DFT results

crystal; space group; case; theory; remark; result
Ba₂Mn₂O₅; C2, no. 5; -; HSE06; -; theoretical band gap 2.9 eV
Ba₂HfOS₃; Pnnm, no. 58; -; r²SCAN; -; total magnetic moment per atom 0.0 μB/atom
ZrNb₃Fe₈; I4̄2d, no. 122; (100) facet; r²SCAN; -; surface formation energy 2.7 J m⁻²
Ag₂MgI₄; I4̄2m, no. 121; -; the RPA on the volume (on r2SCAN's orbitals); -; RPA equilibrium volume 36.59 Å^3/atom
Nb₁₁O₁₄(AsO₄)₉; P4̄, no. 81; -; r²SCAN; -; cell volume per atom 13 Å^3/atom
NaTlMgTiNbTe₅; Pm, no. 6; -; r²SCAN; the magnetic order is undecided; total magnetic moment per atom 0.1 μB/atom
TiCO₃; P1̄, no. 2; -; r2SCAN+U+rVV10; -; formation energy -2.4 eV atom⁻¹
Li₆Ta₄Mn₅H₃₀; I4̄, no. 82; (112) facet, NM calculation; r²SCAN; -; surface formation energy 1.1 J m⁻²